When NiIr$_4$ (R$\bar{3}$m) (-2% (0001) biaxial strain) is calculated with PBEsol, the wavenumber of the lowest-lying optical phonon at the Brillouin zone centre (negative if imaginary) is 68.81 cm⁻¹. When Mn$_2$Fr$_2$BrCl$_5$ (Amm2) (+1.6% uniaxial strain parallel to [100]) is calculated with HSE06 (remark: not the ground state), the wavenumber of the lowest-lying optical phonon at the Brillouin zone centre (negative if imaginary) is 16.58 cm⁻¹. When TaP (tantalum monophosphide) (I4$_1$md) is calculated with PET-MAD-S 1.6+D3(BJ) (machine-learned potential), the wavenumber of the lowest-lying optical phonon at the Brillouin zone centre (negative if imaginary) is 132.1 cm⁻¹. When IrLa$_2$CaBa (P4/mmm) is calculated with optB88-vdW, the wavenumber of the lowest-lying optical phonon at the Brillouin zone centre (negative if imaginary) is 42.56 cm⁻¹. When Pb3O4 (Pbam) is calculated with r²SCAN, the wavenumber of the lowest-lying optical phonon at the Brillouin zone centre (negative if imaginary) is 31.55 cm⁻¹. We ran PET-OMat-S (machine-learned potential) on In$_2$AuPd$_2$ (P3m1) and found that its wavenumber of the lowest-lying optical phonon at the Brillouin zone centre (negative if imaginary) is 61.87 cm⁻¹. When GaNiAuBa (R3m) is calculated with PBEsol, the wavenumber of the lowest-lying optical phonon at the Brillouin zone centre (negative if imaginary) is 37.73 cm⁻¹. When Cr$_4$MoSc (F$\bar{4}$3m) is calculated with PBEsol, the wavenumber of the lowest-lying optical phonon at the Brillouin zone centre (negative if imaginary) is 188.2 cm⁻¹.